Computed values

SrGd2O4 [Pnma] was studied in r2SCAN, where its average Bader charge of Sr equals 1.58 e, its average Bader charge of Gd equals 2.09 e and its average Bader charge of O equals -1.44 e.
Rb3As [P63/mmc] was studied in r2SCAN+rVV10, where its average Bader charge of Rb equals 0.66 e and its average Bader charge of As equals -1.99 e.